formula & space group & system & method & substitution energy [eV] \\
\hline
Ni2VSi3 & R3m, no. 160 & point defect Ge_Si (site 2 of 3), substitution level 1/12 & PBEsol & 0.5 \\